Computed values

Calculations on HfZrNbN3 (space group P3m1) with PBE+D3(BJ) yield a cell volume per atom of 11 Å3/atom.
Calculations on CuCrWS4 (space group P2/m) with DFT (PBE) yield a cell volume per atom of 19 Å3/atom.